DFT results

Within GLLB-SC, InScNP (P3m1) is found to have a calculated Eg of 1.72 eV.